formula	space group	case	functional	result	experimental value
tetragonal ScB4	P4/mbm, #127	-	PBE	density 3.11 g/cm³; cohesive energy 6.30 eV/atom; states at Fermi level 0.12 per eV per atom	-
trigonal AlHTe	P3m1, #156	-	HSE06	theoretical band gap 3.54 eV	-
hexagonal dichromium boride	P6_222, #180	-	PBE	density 6.76 g/cm³; energy above competing phases -3 meV/atom; cohesive energy 5.21 eV/atom; states at Fermi level 0.92 per eV per atom	Cr2B (orthorhombic, Fddd): density 6.53 g/cm³ (calculated from lattice constants)
rhombohedral CrAsTe3	R-3m, #166	-	r2SCAN+rVV10	volume 27.0 Å³ per atom	-
RhPtCd2H2	P4/mmm	-	r²SCAN	density 11.65 g/cm³; cohesive energy 3.15 eV/atom; states at Fermi level 0.21 per eV per atom	-
rhombohedral RbSiI3	R3m, #160	-	r2SCAN+rVV10	energy of formation -0.74 eV per atom	-
V2ReIr	Fm-3m	-	r²SCAN	bulk modulus 276 GPa	-
trigonal FeNiSb2	P-3m1, #164	-	r2SCAN+rVV10	net moment 0.00 μB per atom	-
tetragonal TlBa3InO5Cl2	I4mm, #107	-	r²SCAN	density 6.24 g/cm³; energy above competing phases 12 meV/atom; cohesive energy 4.57 eV/atom	-
tetragonal Rb2AgCuF6	P4/mmm, #123	-	r²SCAN	density 4.98 g/cm³; cohesive energy 3.59 eV/atom; states at Fermi level 0.096 per eV per atom	-
tetragonal Zr2Ti3Si4	P4_12_12, #92	-	r²SCAN	net moment 0.00 μB per atom	-
orthorhombic Rb2PtAs2	Cmmm, #65	-	PBE	density 5.42 g/cm³; cohesive energy 3.04 eV/atom; states at Fermi level 0.86 per eV per atom	-
TiOF	Pmmn	-	PBE	energy of formation -3.02 eV per atom	-
Pb(PF6)F	P-1	-	LDA	density 5.88 g/cm³	-
NH4PCl4	P1	-	r2SCAN+D4	volume 18.5 Å³ per atom	-
monoclinic YMg2Se2I3	C2/m, #12	-	HSE06+D3	theoretical least direct gap 1.88 eV; density 4.95 g/cm³; energy above competing phases 92 meV/atom	-
hexagonal NaPbF3	P6_3, #173	-	HSE06+D3	net moment 0.00 μB per atom	-
orthorhombic KAlSCl2	Ima2, #46	-	HSE06	theoretical band gap 4.92 eV	-
monoclinic Bi2SiO4Cl2	C2/c, #15	-	r2SCAN+rVV10	energy of formation -1.86 eV per atom	-
cubic Cr3AlC	Pm-3m, #221	no spin	r²SCAN	volume 11.2 Å³ per atom	-
tetragonal RbNa2CoO2	I4/mmm, #139	-	r²SCAN	largest atomic moment 1.67 μB; magnetisation 0.00 T; lead of parallel spins over the best other order -5 meV per magnetic atom	-
tetragonal Sr3Ta2V2O12	P4/mmm, #123	-	r2SCAN+U	theoretical band gap 0.00 eV	-
triclinic NiCrOF5	P1, #1	-	r2SCAN+U	largest atomic moment 1.70 μB; magnetisation 0.00 T; lead of parallel spins over the best other order -2.5 meV per magnetic atom	-
GaTeSe5Cl3	Cm	-	rev-vdW-DF2	energy of formation -0.38 eV per atom	-
rhombohedral KCuMn2F6	R32, #155	-	r²SCAN	energy of formation -2.52 eV per atom	-
orthorhombic YAsTe	Pnma, #62	-	HSE06	theoretical band gap 0.57 eV	-
beta-titanium trichloride	P6_3/mcm, #193	-	rev-vdW-DF2	density 2.71 g/cm³; energy above competing phases -62 meV/atom; states at Fermi level 0.66 per eV per atom	TiCl3 (hexagonal): density 2.64 g/cm³ (298 K)
monoclinic Na3PbF6	P2_1/c, #14	-	r²SCAN	net moment 0.00 μB per atom	-
cubic LiNbCo2H6	Fm-3m, #225	no spin	r²SCAN	bulk modulus 161 GPa	-
hexagonal Ar4K2Te	P-6m2, #187	-	r²SCAN	density 2.27 g/cm³; cohesive energy 0.93 eV/atom	-
monoclinic Ba4CuO5	P2_1/m, #11	-	r²SCAN	volume 19.4 Å³ per atom	-
monoclinic Cs3LaCl6	P2_1/c, #14	-	PBE	density 2.96 g/cm³; energy above competing phases -3 meV/atom; cohesive energy 3.74 eV/atom	-